PBEsol at r2SCAN's lattice gives the Mn_{Ga}–Li_{Ga} center in wurtzite GaN (charge -2, Cs symmetry, local vibrational mode: the 2nd highest of 8, in a phonon gap) (remark: its lab check passed, but had no case like this) a harmonic vibrational frequency of 511 cm-1.
PBEsol gives the band of the scissor of SnH2 bonded to Ge (one mode per cell) at the reacting site after the step SnH4(g) → SnH3* + H* (at neighbouring atoms of two dimers in one row (bare Si and bare Ge)) on bare Si(001) slab with the (2×1) reconstruction (2.4 nm² supercell) (remark: the product may have lower forms) a harmonic frequency of 647 cm-1.
RPBE at r2SCAN's lattice predicts that the Ga_{Si}–B_{Si} center in 4H-SiC (4H polytype, charge 0, C1 symmetry, local vibrational mode: the highest of 2, mostly of atoms other than the defect's B, in a phonon gap) (remark: its lab check passed, but had no case like this) has a harmonic vibrational frequency (96-site supercell, single k-point) of 669 cm-1.
r2SCAN+rVV10 predicts that the band of the N-C stretch of CH3 bonded to N (mixed with the C-C stretch of CH3 bonded to C; one mode per cell) at the reacting site after the step (O)2Hf(NEtMe)2* + H2O → (O)2Hf(NEtMe)(OH)* + HNEtMe (earlier: Hf(NEtMe)4 binds at O-H and loses NEtMe as HNEtMe, then the grafted group loses NEtMe as HNEtMe to another O-H) on a-SiO₂ surface at a coverage of 4.1 OH/nm² (1.5 nm² supercell) (remark: such values missed their lab check in r2SCAN+rVV10; one small patch, and a learned potential made the glass; the product may have lower forms) has a harmonic frequency of 1000 cm-1.
rev-vdW-DF2 gives the band of the symmetric W-F stretch of F bonded to W (one mode per cell) at the reacting site after the step O-H* + WF6 → O-WF5* + HF on hydroxylated m-HfO₂(-111) with 2.3 terminal and 2.3 bridging OH groups per nm² (1.3 nm² supercell) (remark: such values missed their lab check in r2SCAN+rVV10; other bonds also changed, which the equation doesn't show; the product may have lower forms) a harmonic frequency of 685 cm-1.
PBEsol predicts that the band of the Ru-O stretch of O bonded to Ru and W (one mode per cell) at the reacting site after the step WF6 → WF5* + F* on Ru(0001) + 1/4 ML O (hcp hollows, 2×2) (1.0 nm² supercell) (remark: such values missed their lab check in r2SCAN+rVV10; the product may have lower forms) has a harmonic frequency of 393 cm-1.
r2SCAN+rVV10 predicts that the band of the antisymmetric C-H stretch of CH3 bonded to Al and Mo (one mode per cell) at the reacting site after the step AlHMe2 → AlMe2* + H* on bare Mo(110) (1.1 nm² cell) (remark: such values missed their lab check in r2SCAN+rVV10; the product may have lower forms) has a harmonic frequency of 3087 cm-1, a Morse estimate of the anharmonic vibrational wave number of 2955 cm-1 and an ω_harm (D in place of H) of 2286 cm-1.
rev-vdW-DF2 predicts that the band of the skeletal bend at Mo bonded to Cl and three O (mixed with the skeletal bend at Y bonded to six O; Y-O stretch of O bonded to Mo and Y; 2 modes per cell) at the reacting site after the step O-H* + MoO2Cl2 → O-MoO2Cl* + HCl on hydroxylated (111) facet of bixbyite-structured Y₂O₃ with 3.1 bridged OH groups/nm² (1.9 nm² supercell) (remark: such values missed their lab check in r2SCAN+rVV10; the product may have lower forms) has an intensity-weighted mean harmonic frequency of 322 cm-1.
rev-vdW-DF2 gives the band of the wag of NH2 bonded to Hf and Si (mixed with the twist of NH2 bonded to Hf and Si; the 2nd highest in wavenumber of 4 such; one mode per cell) at the reacting site after the step N-H* + HfBr4 → N-HfBr3* + HBr on β-Si3N4(0001) with 6.0 NH2 and 6.0 NH per nm² (1.5 nm² cell) (remark: such values missed their lab check in r2SCAN+rVV10; the product may have lower forms) a harmonic frequency of 1010 cm-1.
rev-vdW-DF2 gives the band of the O-H stretch of OH bonded to Ga and In (one mode per cell) at the reacting site before the step O-H* + O-AlMe2* → (O)2AlMe* + CH4 (earlier: AlMe3 monomer binds at O-H and loses Me as CH4) on a-InGaZnO₄ surface at a coverage of 6.9 OH/nm² (1.2 nm² supercell) (remark: such values missed their lab check in r2SCAN+rVV10; one small patch, and a learned potential made the glass) a harmonic frequency of 3662 cm-1.
RPBE at r2SCAN's lattice gives the Zn_{Ga}–N_{As} center in ZB GaAs (charge -1, C3v symmetry, local vibrational mode: the 2nd highest of 2) a harmonic vibrational frequency (64-site supercell, single k-point) of 434 cm-1.
PBEsol gives the band of the rock of CH2 bonded to C and Zn (mixed with the rock of CH3 bonded to C; one mode per cell) at the reacting site before the step ZnEt* → Zn* + Et* (earlier: ZnEt2 dissociates at its bond to Et) on adsorbate-free Ir(111) (1.0 nm² supercell) (remark: such values missed their lab check in r2SCAN+rVV10) a harmonic frequency of 596 cm-1.
PBEsol gives the band of the skeletal bend at B bonded to two F and two Rh (mixed with the antisymmetric Rh-B stretch of B bonded to two F and two Rh; the lower in wavenumber of 2 such; one mode per cell) at the reacting site before the step F* + BF2* → BF3 (earlier: BF3 dissociates at its bond to F) on bare Rh(111) (1.0 nm² cell) (remark: such values missed their lab check in r2SCAN+rVV10) a harmonic frequency of 328 cm-1.
rev-vdW-DF2 gives the band of the symmetric C-H stretch of CH3 bonded to N (one mode per cell) at the reacting site after the step O-H* + Hf(NMe2)4 → O-Hf(NMe2)3* + HNMe2 on MgO(111) surface carrying 13.1 bridging OH groups per nm² (0.9 nm² supercell) (remark: such values missed their lab check in r2SCAN+rVV10; the product may have lower forms) a harmonic frequency of 2828 cm-1.
HSE06 at r2SCAN's lattice predicts that the Oᵢ–B_{Ge} center in zinc blende Si₀.₅Ge₀.₅ (an ordered alloy, charge -1, Cs symmetry, local vibrational mode: the highest of 11, shared by the defect's B and O) has a harmonic vibrational frequency (64-site supercell, single k-point) of 1224 cm-1.